{"formula": "Mg10BaLi2 (012)", "sg": "Fmmm, #69", "xc": "r2SCAN", "surface energy γ [J/m2]": 0.72}